{"formula": "Ru lattice-matched in-plane to an Hf(0001) substrate", "case": "2 ML", "xc": "r²SCAN+rVV10", "remark": "the slab's magnetism may be an artefact", "workfunction [eV]": 4.55, "shortest bond from the contact layer to a substrate Hf atom [Å]": 2.75, "surface-layer spin moment per atom, magnitude, from Hirshfeld analysis [Bohr magnetons]": 1.88, "top-layer d-band center, εd − EF [eV]": -1.46}
{"formula": "Co lattice-matched in-plane to an Pt(100) substrate", "case": "1-monolayer film", "xc": "r²SCAN+rVV10", "workfunction [eV]": 4.21, "shortest bond from the contact layer to a substrate Pt atom [Å]": 2.56, "Bader partial charge per atom in the first layer [e]": 0.39, "surface-layer spin moment per atom, magnitude, from Hirshfeld analysis [Bohr magnetons]": 2.19, "top-layer d-band center, εd − EF [eV]": -1.73}